gas-phase dissociative electron attachment e⁻ + AsH2(OSiMe3) → AsH(OSiMe3) + H⁻
functional: PBE0-D3(BJ)//ωB97X-D3(BJ)
remark: not checked against measurements
thermochemical threshold energy at 0 K: 2.24 eV

gas-phase dissociative electron attachment e⁻ + dmae → (CH3)2NCH2CH2⁻ + O, parent molecule: 2-dimethylaminoethoxyl radical
functional: r2SCAN-D4//ωB97X-D3(BJ)
remark: not checked against measurements
thermochemical threshold energy at 0 K: 4.13 eV

the gas-phase dissociative electron attachment e⁻ + MoOBr2 → MoBr2 + O⁻
functional: CCSD(T)//ωB97X-D3(BJ)
remark: not checked against measurements; some of this molecule's thresholds have a large triples correction
thermochemical threshold energy at 0 K: 5.39 eV

the gas-phase dissociative electron attachment e⁻ + Mo(CO)3 → Mo(CO)2⁻ + CO
functional: r2SCAN-D4//ωB97X-D3(BJ)
remark: not checked against measurements
thermochemical threshold energy at 0 K: 1.41 eV